We ran r2SCAN+rVV10 on the reaction HfCp2Cl2 → C10H9Cl2Hf* + H* (by C-H scission; HfCp2Cl2 = dichlorobis(cyclopentadienyl)hafnium) on bare (0001) face of ruthenium (1.01 nm² surface unit cell) (remark: other bonds change too) and found that its partial charge of the reacting Ru atom at the transition state from Bader analysis is 0.10 e, its partial charge of the reacting C atom at the transition state from Bader analysis is -0.35 e and its partial charge of the reacting H atom at the transition state from Bader analysis is -0.03 e.